Relaxed structures from a DFT study of these cases:
- bis(acetylacetonato)dioxomolybdenum adsorbed on a full inhibitor layer of butanethiol (bound by BuSH → C4H9S* + ½ H2; 5.6 per nm²) on bare TiN(100)
- the reaction MoO2(acac)2 → C10H13MoO6* + H* (by C-H scission, on the surface's metal atoms; MoO2(acac)2 = bis(acetylacetonato)dioxomolybdenum) at a full inhibitor layer of butanethiol (bound by BuSH → C4H9S* + ½ H2; 5.6 per nm²) on bare TiN(100)
- the reaction [C4H9S]* + MoO2(acac)2 → acac* + [C4H9S]MoO2(acac) (MoO2(acac)2 = bis(acetylacetonato)dioxomolybdenum) at a full inhibitor layer of butanethiol (bound by BuSH → C4H9S* + ½ H2; 5.6 per nm²) on bare TiN(100)
- bis(acetylacetonato)dioxomolybdenum adsorbed on a full inhibitor layer of butanethiol (bound by BuSH → C4H9S* + ½ H2; 5.6 per nm²), less one molecule per cell, on bare TiN(100)
- the reaction [C4H9S]* + MoO2(acac)2 → acac* + [C4H9S]MoO2(acac) (MoO2(acac)2 = bis(acetylacetonato)dioxomolybdenum) at a full inhibitor layer of butanethiol (bound by BuSH → C4H9S* + ½ H2; 5.6 per nm²), less one molecule per cell, on bare TiN(100)

They can include metastable forms and reference structures, such as a clean host or a free molecule. Learned potentials proposed many of the starting structures, and made any amorphous part.

A slab (C46H95MoN80O6S9Ti80), relaxed in r2SCAN+rVV10 with the first 80 atoms held:
317
Lattice="13.3585 0 0 0 13.3585 0 0 0 32.5" pbc="T T F"
N 0 0 6
N 6.679 0 6
Ti 4.676 0.668 6
Ti 11.355 0.668 6
N 2.672 1.336 6
N 9.351 1.336 6
Ti 0.668 2.004 6
Ti 7.347 2.004 6
N 5.343 2.672 6
N 12.023 2.672 6
Ti 3.34 3.34 6
Ti 10.019 3.34 6
N 1.336 4.008 6
N 8.015 4.008 6
Ti 6.011 4.676 6
Ti 12.691 4.676 6
N 4.008 5.343 6
N 10.687 5.343 6
Ti 2.004 6.011 6
Ti 8.683 6.011 6
N 0 6.679 6
N 6.679 6.679 6
Ti 4.676 7.347 6
Ti 11.355 7.347 6
N 2.672 8.015 6
N 9.351 8.015 6
Ti 0.668 8.683 6
Ti 7.347 8.683 6
N 5.343 9.351 6
N 12.023 9.351 6
Ti 3.34 10.019 6
Ti 10.019 10.019 6
N 1.336 10.687 6
N 8.015 10.687 6
Ti 6.011 11.355 6
Ti 12.691 11.355 6
N 4.008 12.023 6
N 10.687 12.023 6
Ti 2.004 12.691 6
Ti 8.683 12.691 6
Ti 0 0 8.112
Ti 6.679 0 8.112
N 4.676 0.668 8.112
N 11.355 0.668 8.112
Ti 2.672 1.336 8.112
Ti 9.351 1.336 8.112
N 0.668 2.004 8.112
N 7.347 2.004 8.112
Ti 5.343 2.672 8.112
Ti 12.023 2.672 8.112
N 3.34 3.34 8.112
N 10.019 3.34 8.112
Ti 1.336 4.008 8.112
Ti 8.015 4.008 8.112
N 6.011 4.676 8.112
N 12.691 4.676 8.112
Ti 4.008 5.343 8.112
Ti 10.687 5.343 8.112
N 2.004 6.011 8.112
N 8.683 6.011 8.112
Ti 0 6.679 8.112
Ti 6.679 6.679 8.112
N 4.676 7.347 8.112
N 11.355 7.347 8.112
Ti 2.672 8.015 8.112
Ti 9.351 8.015 8.112
N 0.668 8.683 8.112
N 7.347 8.683 8.112
Ti 5.343 9.351 8.112
Ti 12.023 9.351 8.112
N 3.34 10.019 8.112
N 10.019 10.019 8.112
Ti 1.336 10.687 8.112
Ti 8.015 10.687 8.112
N 6.011 11.355 8.112
N 12.691 11.355 8.112
Ti 4.008 12.023 8.112
Ti 10.687 12.023 8.112
N 2.004 12.691 8.112
N 8.683 12.691 8.112
Ti 4.695 0.655 10.212
Ti 11.374 0.672 10.217
N 2.678 1.336 10.234
Ti 0.652 1.997 10.209
Ti 7.363 2.022 10.24
Ti 10.023 3.321 10.247
Ti 5.997 4.661 10.244
Ti 12.7 4.686 10.221
N 10.681 5.347 10.24
Ti 1.982 6.004 10.239
Ti 8.664 6.025 10.21
Ti 4.682 7.335 10.24
Ti 11.337 7.373 10.221
Ti 0.678 8.689 10.223
Ti 7.329 8.678 10.236
Ti 3.332 10 10.231
Ti 10.024 10.033 10.221
Ti 12.676 11.345 10.23
Ti 6.028 11.357 10.222
Ti 2.019 12.667 10.202
Ti 8.674 12.7 10.244
N 6.686 0.012 10.268
N 9.362 1.332 10.278
N 5.342 2.666 10.274
N 12.026 2.68 10.26
Ti 3.339 3.361 10.255
N 1.329 4.001 10.274
N 8.016 4.015 10.277
N 3.994 5.345 10.281
N 6.672 6.669 10.274
N 13.344 6.692 10.265
N 2.673 7.998 10.273
N 9.337 8.032 10.263
N 5.336 9.352 10.27
N 12.024 9.351 10.264
N 1.331 10.685 10.263
N 8.02 10.683 10.269
N 4.019 12.004 10.257
N 10.683 12.036 10.268
N 0.012 13.342 10.26
N 4.624 0.62 12.245
N 11.445 0.694 12.246
Ti 2.692 1.334 12.214
N 0.712 1.936 12.244
Ti 10.678 5.349 12.222
N 8.725 6.056 12.241
N 2.079 12.698 12.221
N 7.422 2.039 12.295
N 5.941 4.64 12.31
N 12.651 4.745 12.286
N 1.908 5.981 12.294
N 11.278 7.342 12.282
N 4.724 7.371 12.277
N 0.717 8.709 12.262
N 7.278 8.653 12.297
N 3.273 9.979 12.29
N 10.075 10.058 12.255
N 12.629 11.329 12.296
N 6.073 11.386 12.257
N 8.62 12.667 12.298
Ti 6.669 0.038 12.371
Ti 9.391 1.335 12.388
Ti 5.349 2.663 12.387
Ti 12.062 2.668 12.373
N 3.325 3.327 12.443
N 10.037 3.347 12.421
Ti 1.275 4 12.365
Ti 8.023 4.025 12.393
Ti 3.972 5.332 12.4
Ti 6.692 6.645 12.381
Ti 13.324 6.724 12.365
Ti 2.684 7.98 12.372
Ti 9.327 8.06 12.369
Ti 12.032 9.338 12.376
Ti 5.336 9.367 12.379
Ti 1.331 10.706 12.369
Ti 8.026 10.681 12.375
Ti 4.032 11.979 12.357
Ti 10.683 12.053 12.377
Ti 0.034 13.319 12.365
S 10.292 0.116 14.498
S 6.074 1.45 14.526
S 13.301 3.007 14.534
S 7.671 5.411 14.545
S 3.58 6.685 14.535
S 8.925 9.495 14.518
S 4.916 10.779 14.514
S 0.973 12.175 14.482
S 12.928 8.177 14.552
H 3.921 0.394 14.706
H 12.051 5.018 14.922
H 1.374 5.895 15.127
H 2.736 9.929 15.113
H 8.084 12.719 15.138
H 10.375 3.25 15.168
H 5.521 4.571 15.231
H 6.744 8.694 15.182
H 12.139 11.497 15.233
H 10.729 7.451 15.271
C 4.599 0.884 15.419
H 3.628 2.807 15.444
C 12.289 4.139 15.534
C 6.474 4.735 15.744
C 2.326 5.991 15.662
C 7.697 8.855 15.698
C 3.678 10.087 15.652
C 13.111 11.64 15.716
C 9.021 12.92 15.669
C 11.69 7.619 15.77
H 2.656 4.988 15.941
H 1.947 1.066 16.034
C 11.019 3.455 16.028
H 8.054 7.876 16.027
H 4.044 9.101 15.951
H 4.913 0.106 16.118
H 6.846 3.756 16.057
H 0.08 10.666 16.087
H 9.36 11.974 16.097
C 3.875 2.003 16.151
H 12.036 6.662 16.163
H 8.502 1.555 16.252
H 12.679 0.261 16.428
H 11.286 2.476 16.441
H 12.911 4.479 16.367
H 11.127 9.547 16.544
H 7.102 10.749 16.524
H 2.997 11.917 16.548
H 5.92 6.628 16.589
H 1.787 7.853 16.572
C 8.824 0.626 16.736
H 10.065 5.271 16.712
C 2.602 1.482 16.806
C 13.024 12.663 16.839
H 4.537 2.437 16.908
H 1.534 3.354 16.905
C 6.29 5.658 16.939
C 2.175 6.88 16.89
C 11.538 8.605 16.92
C 7.52 9.801 16.878
C 3.462 10.979 16.866
C 10.241 4.252 17.074
H 9.788 0.84 17.213
H 9.249 3.8 17.179
H 0.67 12.841 17.238
H 3.167 7.06 17.319
H 12.531 8.831 17.329
H 8.503 10.029 17.308
H 4.431 11.242 17.307
H 6.857 13.341 17.331
H 7.266 5.84 17.408
H 2.865 0.663 17.482
H 4.347 4.929 17.504
H 5.636 8.998 17.533
H 1.622 10.051 17.481
C 1.853 2.554 17.576
H 0.261 6.156 17.551
H 9.656 7.837 17.631
H 11.097 12.057 17.588
C 7.812 0.24 17.804
C 2.596 10.299 17.92
C 5.326 5.085 17.973
C 1.267 6.289 17.963
C 10.652 8.053 18.032
C 6.623 9.212 17.96
C 12.11 12.22 17.974
H 0.958 2.143 18.052
H 1.628 5.289 18.231
H 3.053 9.341 18.194
H 7.23 2.265 18.289
H 5.666 4.095 18.295
H 7.027 8.245 18.28
H 8.152 12.691 18.32
H 2.483 2.988 18.358
C 10.917 4.278 18.44
H 11.901 4.754 18.401
H 11.059 7.093 18.371
H 12.451 11.252 18.359
H 11.744 0.855 18.74
C 7.605 1.373 18.799
H 11.06 3.26 18.814
H 4.819 6.974 18.924
H 10.147 9.974 18.914
H 6.073 11.104 18.889
H 1.961 12.115 18.938
H 0.806 8.151 18.985
C 12.078 13.238 19.108
H 10.316 4.821 19.173
C 5.174 5.977 19.198
C 1.189 7.154 19.216
C 10.539 9.001 19.22
C 6.473 10.125 19.169
C 2.406 11.144 19.169
H 8.547 1.646 19.285
H 13.075 0.011 19.539
O 4.144 0.561 19.529
H 6.884 1.117 19.574
H 3.368 11.35 19.644
H 6.134 6.099 19.709
H 2.179 7.276 19.665
H 11.518 9.173 19.675
H 7.44 10.291 19.653
H 0.433 3.744 19.834
H 4.475 5.541 19.914
H 5.796 9.694 19.912
H 1.76 10.642 19.894
H 11.401 12.933 19.91
H 0.532 6.708 19.967
H 9.876 8.599 19.99
H 12.975 2.361 20.528
O 4.731 2.977 20.629
O 2.142 1.974 20.846
C 0.185 3.257 20.781
Mo 4.074 1.452 20.97
H 7.938 12.752 21.013
H 12.934 3.927 21.384
C 1.448 2.867 21.474
O 5.735 0.662 21.767
C 7.531 12.538 22.005
C 6.058 12.782 21.978
O 3.19 13.059 21.994
H 3.123 9.927 22.106
C 5.152 11.765 22.183
H 7.771 11.514 22.28
C 3.752 11.966 22.251
H 5.536 10.775 22.382
H 1.839 11.074 22.568
C 1.802 3.418 22.69
C 2.889 10.819 22.689
H 8.003 13.235 22.699
O 3.756 2.144 23.049
H 1.135 4.145 23.129
C 2.919 2.993 23.446
H 3.09 10.585 23.737
C 3.139 3.57 24.814
H 3.942 4.309 24.751
H 2.25 4.057 25.209
H 3.474 2.784 25.49

A slab (C46H95MoN80O6S9Ti80), relaxed in r2SCAN+rVV10 with the first 80 atoms held:
317
Lattice="13.3585 0 0 0 13.3585 0 0 0 32.5" pbc="T T F"
N 0 0 6
N 6.679 0 6
Ti 4.676 0.668 6
Ti 11.355 0.668 6
N 2.672 1.336 6
N 9.351 1.336 6
Ti 0.668 2.004 6
Ti 7.347 2.004 6
N 5.343 2.672 6
N 12.023 2.672 6
Ti 3.34 3.34 6
Ti 10.019 3.34 6
N 1.336 4.008 6
N 8.015 4.008 6
Ti 6.011 4.676 6
Ti 12.691 4.676 6
N 4.008 5.343 6
N 10.687 5.343 6
Ti 2.004 6.011 6
Ti 8.683 6.011 6
N 0 6.679 6
N 6.679 6.679 6
Ti 4.676 7.347 6
Ti 11.355 7.347 6
N 2.672 8.015 6
N 9.351 8.015 6
Ti 0.668 8.683 6
Ti 7.347 8.683 6
N 5.343 9.351 6
N 12.023 9.351 6
Ti 3.34 10.019 6
Ti 10.019 10.019 6
N 1.336 10.687 6
N 8.015 10.687 6
Ti 6.011 11.355 6
Ti 12.691 11.355 6
N 4.008 12.023 6
N 10.687 12.023 6
Ti 2.004 12.691 6
Ti 8.683 12.691 6
Ti 0 0 8.112
Ti 6.679 0 8.112
N 4.676 0.668 8.112
N 11.355 0.668 8.112
Ti 2.672 1.336 8.112
Ti 9.351 1.336 8.112
N 0.668 2.004 8.112
N 7.347 2.004 8.112
Ti 5.343 2.672 8.112
Ti 12.023 2.672 8.112
N 3.34 3.34 8.112
N 10.019 3.34 8.112
Ti 1.336 4.008 8.112
Ti 8.015 4.008 8.112
N 6.011 4.676 8.112
N 12.691 4.676 8.112
Ti 4.008 5.343 8.112
Ti 10.687 5.343 8.112
N 2.004 6.011 8.112
N 8.683 6.011 8.112
Ti 0 6.679 8.112
Ti 6.679 6.679 8.112
N 4.676 7.347 8.112
N 11.355 7.347 8.112
Ti 2.672 8.015 8.112
Ti 9.351 8.015 8.112
N 0.668 8.683 8.112
N 7.347 8.683 8.112
Ti 5.343 9.351 8.112
Ti 12.023 9.351 8.112
N 3.34 10.019 8.112
N 10.019 10.019 8.112
Ti 1.336 10.687 8.112
Ti 8.015 10.687 8.112
N 6.011 11.355 8.112
N 12.691 11.355 8.112
Ti 4.008 12.023 8.112
Ti 10.687 12.023 8.112
N 2.004 12.691 8.112
N 8.683 12.691 8.112
Ti 4.694 0.653 10.215
Ti 11.373 0.675 10.222
N 2.679 1.336 10.233
Ti 0.653 2.001 10.197
Ti 7.365 2.019 10.239
Ti 3.334 3.36 10.247
Ti 5.995 4.66 10.238
Ti 12.697 4.682 10.233
N 10.681 5.345 10.248
Ti 1.977 6.006 10.238
Ti 8.668 6.023 10.22
Ti 4.682 7.338 10.23
Ti 11.336 7.367 10.227
Ti 0.671 8.691 10.222
Ti 7.333 8.678 10.231
Ti 3.33 10.003 10.227
Ti 10.029 10.034 10.226
Ti 12.675 11.348 10.232
Ti 6.032 11.358 10.219
Ti 2.014 12.669 10.197
Ti 8.679 12.7 10.247
N 6.687 0.011 10.265
N 9.363 1.334 10.283
N 5.34 2.663 10.272
N 12.024 2.681 10.268
Ti 10.021 3.325 10.258
N 1.329 4.004 10.271
N 8.014 4.016 10.277
N 3.99 5.347 10.274
N 6.671 6.669 10.265
N 13.341 6.691 10.271
N 2.67 8.001 10.267
N 9.339 8.029 10.264
N 5.336 9.354 10.263
N 12.023 9.352 10.266
N 1.33 10.687 10.263
N 8.024 10.684 10.271
N 4.02 12.005 10.257
N 10.684 12.038 10.274
N 0.01 13.343 10.264
Ti 2.682 1.338 12.217
N 0.704 1.95 12.2
Ti 10.678 5.334 12.244
N 6.077 11.387 12.244
N 2.079 12.703 12.199
N 4.619 0.618 12.263
N 11.446 0.696 12.251
N 7.415 2.041 12.281
N 5.922 4.632 12.28
N 12.659 4.727 12.33
N 1.904 5.979 12.284
N 8.719 6.049 12.27
N 11.284 7.342 12.291
N 4.724 7.375 12.263
N 0.716 8.71 12.257
N 7.273 8.651 12.285
N 3.273 9.981 12.29
N 10.077 10.062 12.262
N 12.639 11.338 12.31
N 8.629 12.668 12.314
Ti 6.68 0.035 12.37
Ti 9.395 1.339 12.395
Ti 5.329 2.65 12.376
Ti 12.083 2.676 12.372
N 3.327 3.329 12.431
N 10.029 3.344 12.422
Ti 1.296 3.999 12.38
Ti 7.997 4.033 12.379
Ti 3.97 5.338 12.38
Ti 6.677 6.659 12.377
Ti 13.318 6.721 12.359
Ti 2.68 7.992 12.365
Ti 9.332 8.045 12.367
Ti 5.338 9.362 12.37
Ti 12.028 9.353 12.39
Ti 1.335 10.708 12.374
Ti 8.032 10.676 12.373
Ti 4.036 11.983 12.35
Ti 10.687 12.071 12.394
Ti 0.034 13.321 12.379
S 10.342 0.167 14.544
S 6.174 1.428 14.508
S 7.441 5.457 14.531
S 3.539 6.753 14.483
S 8.922 9.415 14.505
S 4.983 10.739 14.491
S 1.096 12.198 14.47
S 0.306 2.773 14.56
S 12.927 8.318 14.566
H 10.775 3.958 14.833
H 4.229 0.091 15.018
H 9.905 5.494 14.971
H 5.211 4.745 15.136
H 1.313 6.016 15.065
H 6.751 8.579 15.163
H 2.828 9.894 15.182
C 10.664 4.857 15.442
H 12.361 11.482 15.436
H 11.602 5.385 15.506
H 10.782 7.627 15.455
C 4.92 0.701 15.608
C 2.261 6.116 15.607
H 8.173 13.272 15.576
C 6.165 4.821 15.666
C 7.706 8.734 15.675
C 3.798 10.033 15.673
H 9.131 11.79 15.664
H 3.333 2.126 15.821
C 0.015 11.647 15.817
C 9.171 12.875 15.786
H 8.936 2.926 15.851
H 6.476 3.813 15.935
H 2.569 5.115 15.921
C 11.753 7.872 15.891
H 4.17 9.039 15.933
H 8.075 7.751 15.981
H 0.406 10.678 16.138
H 5.468 0.001 16.246
C 13.249 3.419 16.218
H 13.169 4.505 16.208
C 4.153 1.728 16.433
H 12.15 6.972 16.362
H 1.695 8.002 16.432
H 12.268 3.006 16.475
H 7.158 10.62 16.545
H 5.739 6.716 16.567
H 11.075 9.806 16.555
H 3.141 11.827 16.633
H 12.788 0.166 16.688
H 4.789 2.583 16.666
C 9.123 3.458 16.776
C 10.124 4.466 16.788
C 2.115 7.058 16.793
H 7.282 1.576 16.891
C 6.041 5.716 16.893
C 7.558 9.653 16.873
C 3.666 10.909 16.909
C 11.598 8.935 16.965
C 0.035 12.652 16.96
H 1.098 1.922 17.149
H 1.857 3.499 17.079
H 1.057 13.022 17.09
H 3.11 7.287 17.188
C 9.641 13.241 17.189
H 9.675 0.969 17.307
C 0.904 2.99 17.265
H 12.587 9.281 17.28
H 8.557 9.844 17.278
H 4.663 11.208 17.252
H 10.673 12.905 17.312
H 7.025 5.819 17.365
H 2.938 0.292 17.458
H 4.052 5.107 17.474
H 0.279 6.191 17.509
H 5.686 8.857 17.568
C 3.57 1.144 17.721
H 1.929 9.924 17.686
C 7.27 2.147 17.816
C 8.313 3.19 17.844
O 10.537 5.026 17.835
H 6.297 2.611 17.938
C 5.042 5.206 17.931
C 1.252 6.493 17.91
H 9.848 8.06 17.883
C 6.681 9.072 17.973
C 2.929 10.2 18.036
H 7.723 12.845 18.091
H 2.905 1.886 18.151
C 10.85 8.391 18.18
H 8.841 11.526 18.183
H 11.923 11.638 18.166
H 5.326 4.202 18.26
H 1.717 5.579 18.29
H 7.093 8.107 18.291
H 3.437 9.256 18.258
C 12.924 12.058 18.281
C 8.778 12.609 18.273
H 5.329 0.048 18.452
H 11.354 7.489 18.543
H 0.211 11.211 18.538
H 7.41 1.497 18.679
C 0.397 3.291 18.674
H 13.309 4.287 18.69
H 0.611 8.408 18.708
C 4.551 0.729 18.81
H 12.937 2.609 18.899
H 4.655 7.119 18.891
H 10.303 10.348 18.946
H 6.146 10.97 18.888
O 8.367 3.832 18.985
C 1.034 7.465 19.06
H 2.33 11.979 19.125
H 12.214 0.523 19.218
C 4.967 6.106 19.158
C 6.553 9.997 19.176
H 5.041 1.595 19.255
C 10.76 9.42 19.297
C 2.82 11.021 19.311
O 10.82 2.749 19.384
C 12.932 13.08 19.407
H 0.561 0.182 19.506
H 4.02 0.218 19.614
H 2.323 3.815 19.56
H 5.946 6.175 19.64
H 1.971 7.694 19.574
H 7.527 10.183 19.637
H 11.753 9.671 19.68
H 3.808 11.228 19.727
C 9.179 13.016 19.684
H 9.175 0.741 19.815
C 1.444 3.198 19.777
H 0.336 7.048 19.787
H 1.795 2.174 19.926
Mo 10.064 4.17 19.926
H 4.256 5.72 19.892
H 5.894 9.574 19.938
H 10.193 12.679 19.909
O 9.192 6.176 20.128
H 10.166 9.061 20.136
H 2.239 10.495 20.072
H 8.508 12.577 20.427
H 12.68 12.625 20.368
O 11.7 5.189 20.528
H 1.024 3.535 20.727
H 7.788 8.171 20.728
C 9.436 6.888 21.141
O 9.537 3.844 21.501
C 11.72 6.038 21.51
H 0.49 5.934 21.62
C 8.349 7.814 21.589
C 10.65 6.835 21.865
H 7.66 7.232 22.21
H 8.719 8.65 22.18
C 12.997 6.062 22.286
H 10.775 7.509 22.7
H 13.105 6.975 22.868
H 12.992 5.208 22.97

A slab (C46H95MoN80O6S9Ti80), relaxed in r2SCAN+rVV10 with the first 80 atoms held:
317
Lattice="13.3585 0 0 0 13.3585 0 0 0 32.5" pbc="T T F"
N 0 0 6
N 6.679 0 6
Ti 4.676 0.668 6
Ti 11.355 0.668 6
N 2.672 1.336 6
N 9.351 1.336 6
Ti 0.668 2.004 6
Ti 7.347 2.004 6
N 5.343 2.672 6
N 12.023 2.672 6
Ti 3.34 3.34 6
Ti 10.019 3.34 6
N 1.336 4.008 6
N 8.015 4.008 6
Ti 6.011 4.676 6
Ti 12.691 4.676 6
N 4.008 5.343 6
N 10.687 5.343 6
Ti 2.004 6.011 6
Ti 8.683 6.011 6
N 0 6.679 6
N 6.679 6.679 6
Ti 4.676 7.347 6
Ti 11.355 7.347 6
N 2.672 8.015 6
N 9.351 8.015 6
Ti 0.668 8.683 6
Ti 7.347 8.683 6
N 5.343 9.351 6
N 12.023 9.351 6
Ti 3.34 10.019 6
Ti 10.019 10.019 6
N 1.336 10.687 6
N 8.015 10.687 6
Ti 6.011 11.355 6
Ti 12.691 11.355 6
N 4.008 12.023 6
N 10.687 12.023 6
Ti 2.004 12.691 6
Ti 8.683 12.691 6
Ti 0 0 8.112
Ti 6.679 0 8.112
N 4.676 0.668 8.112
N 11.355 0.668 8.112
Ti 2.672 1.336 8.112
Ti 9.351 1.336 8.112
N 0.668 2.004 8.112
N 7.347 2.004 8.112
Ti 5.343 2.672 8.112
Ti 12.023 2.672 8.112
N 3.34 3.34 8.112
N 10.019 3.34 8.112
Ti 1.336 4.008 8.112
Ti 8.015 4.008 8.112
N 6.011 4.676 8.112
N 12.691 4.676 8.112
Ti 4.008 5.343 8.112
Ti 10.687 5.343 8.112
N 2.004 6.011 8.112
N 8.683 6.011 8.112
Ti 0 6.679 8.112
Ti 6.679 6.679 8.112
N 4.676 7.347 8.112
N 11.355 7.347 8.112
Ti 2.672 8.015 8.112
Ti 9.351 8.015 8.112
N 0.668 8.683 8.112
N 7.347 8.683 8.112
Ti 5.343 9.351 8.112
Ti 12.023 9.351 8.112
N 3.34 10.019 8.112
N 10.019 10.019 8.112
Ti 1.336 10.687 8.112
Ti 8.015 10.687 8.112
N 6.011 11.355 8.112
N 12.691 11.355 8.112
Ti 4.008 12.023 8.112
Ti 10.687 12.023 8.112
N 2.004 12.691 8.112
N 8.683 12.691 8.112
Ti 4.68 0.657 10.217
Ti 11.378 0.678 10.243
N 2.666 1.335 10.244
Ti 0.653 2.028 10.234
Ti 7.379 2.028 10.234
Ti 3.335 3.344 10.233
Ti 6.018 4.648 10.231
Ti 12.69 4.678 10.243
Ti 1.979 5.993 10.221
Ti 8.702 5.985 10.229
N 6.687 6.677 10.245
Ti 4.666 7.348 10.189
Ti 11.365 7.349 10.237
N 9.35 8.017 10.232
Ti 0.653 8.669 10.223
Ti 7.342 8.713 10.243
Ti 3.337 10.005 10.216
Ti 10.028 10.032 10.249
Ti 6.025 11.353 10.217
Ti 12.66 11.367 10.227
N 4.003 12.012 10.246
Ti 1.986 12.688 10.207
N 0.002 0.006 10.264
N 6.682 0.01 10.263
N 9.364 1.332 10.282
N 5.345 2.658 10.272
N 12.018 2.683 10.263
Ti 10.026 3.35 10.258
N 1.336 4.007 10.259
N 8.024 4.011 10.27
N 4.006 5.34 10.266
N 10.693 5.348 10.277
N 13.354 6.677 10.261
N 2.66 8.004 10.255
N 5.337 9.355 10.269
N 12.021 9.359 10.256
N 1.321 10.681 10.253
N 8.02 10.68 10.26
N 10.673 12.04 10.28
Ti 8.669 12.667 10.252
Ti 6.676 6.666 12.25
N 4.717 7.357 12.174
N 6.042 11.371 12.232
N 4.604 0.616 12.259
N 11.43 0.697 12.268
Ti 2.651 1.323 12.251
N 0.685 2.025 12.299
N 7.423 2.042 12.259
N 5.966 4.662 12.299
N 12.676 4.679 12.277
Ti 4.008 5.359 12.317
N 1.994 5.995 12.269
N 8.686 6.028 12.288
N 11.365 7.37 12.287
Ti 9.374 8.027 12.252
N 7.317 8.645 12.332
N 0.692 8.659 12.319
N 3.256 9.963 12.251
Ti 1.322 10.674 12.266
N 12.669 11.4 12.297
Ti 3.998 12.023 12.346
N 2.03 12.671 12.26
N 8.606 12.662 12.298
Ti 6.682 0.006 12.357
Ti 9.376 1.344 12.386
Ti 5.351 2.65 12.355
Ti 12.048 2.707 12.372
N 3.361 3.327 12.372
N 10.018 3.346 12.405
Ti 10.684 5.358 12.436
Ti 13.356 6.682 12.404
Ti 2.677 7.988 12.371
Ti 5.273 9.371 12.374
Ti 12.055 9.384 12.437
N 10.034 10.031 12.365
Ti 10.652 12.06 12.383
Ti 1.385 4.007 12.503
Ti 8.022 4.027 12.493
Ti 7.971 10.609 12.524
Ti 0.018 13.344 12.465
H 10.397 8.279 14.242
H 8.748 7.421 14.266
O 1.27 4.185 14.372
O 13.287 6.377 14.407
S 10.219 0.176 14.522
S 6.255 1.376 14.452
O 10.787 5.632 14.491
S 3.883 7.259 14.501
S 4.682 10.994 14.451
S 12.695 9.427 14.739
S 1.029 13.184 14.697
H 3.268 2.184 14.783
S 7.749 4.958 14.769
C 9.656 7.706 14.813
H 4.23 0.19 14.92
S 7.889 10.26 14.86
S 12.283 3.008 14.999
H 5.03 3.963 14.986
H 3.399 4.626 15.092
H 2.354 11.054 15.146
H 8.027 12.772 15.056
C 10.345 6.493 15.312
H 5.881 9.105 15.45
H 10.507 10.252 15.361
H 11.727 11.516 15.409
C 5.024 0.622 15.536
H 10.072 2.341 15.495
C 4.116 3.973 15.585
Mo 0.143 5.062 15.553
H 7.253 8.029 15.638
H 9.341 8.363 15.61
H 3.169 9.555 15.611
C 3.279 10.636 15.552
C 8.933 12.92 15.64
C 11.534 10.473 15.665
C 3.513 2.598 15.77
C 6.908 9.054 15.806
H 9.274 11.935 15.946
C 10.783 2.971 16.027
H 5.52 13.148 16.03
H 12.445 0.246 16.059
H 6.566 3.342 16.12
H 10.364 3.971 16.06
C 3.17 7.175 16.175
H 2.282 7.803 16.218
H 2.551 2.694 16.262
C 7.409 4.008 16.285
C 0.089 13.221 16.256
H 2.854 6.149 16.364
C 4.403 1.602 16.504
H 8.281 3.379 16.464
H 4.379 4.433 16.544
H 13.357 12.173 16.548
H 8.15 1.317 16.608
C 10.463 6.458 16.714
H 3.515 12.345 16.816
C 8.602 0.36 16.882
O 0.433 6.77 16.894
H 5.182 7.163 16.924
C 3.571 11.259 16.912
O 1.347 4.245 17.036
H 5.178 2.116 17.081
H 4.36 8.691 17.074
H 3.82 1.028 17.233
H 0.658 1.704 17.213
O 12.192 4.907 17.166
H 9.839 7.172 17.228
C 4.22 7.615 17.184
C 11.721 10.226 17.152
H 4.602 11.029 17.211
H 6.809 12.568 17.209
H 11.203 1.321 17.323
H 6.375 5.625 17.261
C 6.979 9.44 17.287
H 1.832 0.408 17.399
C 0.759 0.628 17.389
H 9.513 0.557 17.441
C 11.106 2.406 17.409
H 11.451 9.184 17.367
H 12.787 10.311 17.392
H 7.006 10.526 17.36
C 7.164 4.902 17.492
C 11.259 5.693 17.544
H 9.084 9.078 17.591
H 12.079 2.768 17.741
H 8.069 5.484 17.701
H 1.593 11.025 17.713
H 6.058 9.131 17.773
H 11.154 12.201 17.766
C 7.658 12.935 17.79
H 9.863 11.031 17.858
C 2.625 10.81 18.012
C 10.93 11.167 18.046
C 0.636 6.762 18.147
H 8.031 7.751 18.066
C 8.132 8.843 18.079
H 2.699 9.724 18.119
H 8.183 12.044 18.142
H 9.109 2.326 18.2
C 1.592 4.526 18.256
H 0.925 8.858 18.328
C 10.07 2.757 18.467
H 5.835 3.56 18.521
H 9.905 3.834 18.47
H 2.44 2.592 18.611
C 3.88 7.297 18.635
C 0.147 0.226 18.731
H 12.417 0.299 18.665
H 6.559 1.221 18.681
H 3.566 3.936 18.707
C 6.78 4.078 18.72
H 3.879 6.21 18.772
H 12.702 8.321 18.796
H 7.522 3.293 18.866
C 1.117 5.672 18.882
H 2.863 7.622 18.852
C 0.4 8.062 18.853
H 0.363 12.526 18.903
C 7.149 0.358 18.992
C 2.55 3.615 18.959
C 11.064 5.829 19.035
H 10.004 5.889 19.289
C 2.943 11.478 19.342
H 2.879 12.565 19.254
H 11.532 6.749 19.389
H 5.851 7.665 19.461
C 8.171 9.335 19.521
C 11.228 10.947 19.522
H 7.974 0.723 19.61
H 11.53 4.996 19.555
C 4.814 7.946 19.642
H 4.75 9.036 19.586
H 8.392 10.403 19.569
H 6.513 13.091 19.624
H 12.289 11.099 19.735
H 3.96 11.238 19.663
H 0.364 2.096 19.803
H 10.975 9.927 19.824
C 0.611 1.039 19.929
H 10.554 1.189 19.885
C 10.458 2.279 19.858
H 1.349 5.821 19.927
H 0.712 8.032 19.896
H 2.437 3.665 20.041
C 6.652 4.886 20.002
H 5.81 5.576 19.957
H 7.213 9.18 20.018
H 1.69 0.964 20.079
H 8.934 8.814 20.103
H 2.258 11.166 20.134
H 11.419 2.695 20.171
H 7.553 5.479 20.188
H 10.659 11.628 20.159
H 9.709 2.564 20.602
H 4.564 7.651 20.665
H 0.125 0.693 20.845
H 6.501 4.234 20.866
